[r2SCAN meta-GGA] TiIrSi (space group Pnma): a-axis length = 6.258 Å, length of lattice vector b = 3.851 Å, unit cell dimension c = 7.199 Å
[r2SCAN+D3(BJ)] PtSnS3Se (space group Cm), bismuth replacing platinum, substituted fraction x = 1/6: a-axis length = 13.23 Å, length of lattice vector b = 3.663 Å, unit cell dimension c = 6.332 Å, mean dopant-site bond length (CN = 6) = 2.739 Å, change in average atomic volume = 2.118 %